DFT results

[rev-vdW-DF2] CH2NH2 adsorbed at the (011) face of IrSi with Si termination (axis convention b < a < c) (remark: this method missed its lab check): formation energy relative to CH4(g), NH3(g) and H2(g) = 0.23 eV
[DFT (r2SCAN)] gallium nitride, As replacing N next to O replacing N, charge +1, atom: As with 4 Ga at 2.25 to 2.27 Å, part of the defect: net Bader charge on As in the ground state = -0.94 e
[HSE06 ΔSCF on r²SCAN geometries] amorphous indium-zinc oxide (2:1 In:Zn), hydroxyl's O at interstitial H (charge -1; with two electrons trapped on metals) (remark: a learned potential made the glass; most sites may ionize in a larger cell; some sites aren't minima in HSE06; most sites include a lasting rearrangement of the glass; most sites are probably less stable than at charge +1): 1σ spread of the O 1s core-level binding-energy shift over 8 sites = 0.32 eV
[ωB97M-V//r²SCAN+rVV10] a-Si3N4 with an areal density of 4.3 per nm² for NH2 and 4.3 per nm² for NH, Hf(NO3)4 adsorbed on a full inhibitor layer of acetic acid (bound by AcOH + NH2* → C2H3O2* + NH3; 4.3 per nm²), less one molecule per cell,, lateral cell area: 1.16 nm² (remark: not checked against measurements; one patch of a glass that a learned potential made; the slab has a lower form): molecular ΔE_ads (negative for binding) = -1.62 eV
[r²SCAN+rVV10//rev-vdW-DF2] Ru(0001)-mediated dissociation AlH(N(CH3)3)_ad → Al(N(CH3)3)_ad + H_ad (remark: this method puts whole depositions too far uphill): reaction energy for separately adsorbed reactants and products = -0.04 eV
[HSE06 ΔSCF on r²SCAN+rVV10 geometries] clean amorphous InGaZnO4, surface O atom (bonded to 2 Ga, and to Si of the adsorbate; 0.4 Å below the adsorbate-free surface's top heavy atom) beside reacted SiMe3Cl (split into C3H9Si (on O) and Cl (on Zn)), surface coverage 0.86 nm⁻² (remark: its lab check passed, but had no case like this; one small patch, and a learned potential made the glass; other products may be lower): O 1s XPS binding energy referred to the vacuum level of the surface before adsorption and calibrated to a single measured peak = 538.05 eV, oxygen 1s core-electron binding energy shift (ΔCEBE) from the same level in the substrate = 2.01 eV
[PBEsol on r²SCAN+rVV10 geometries] bulk PbTiO3 in the tetragonal P4mm phase, at -3% biaxial strain in its (001) plane (remark: not checked against measurements): optical permittivity normal to (001) = 6.36
[ωB97M-V//ωB97X-D3(BJ)] RhOCl → RhCl + O (gas phase) (remark: not checked against measurements; unsure, as CCSD(T) disagrees): bond dissociation energy D_0 = 3.53 eV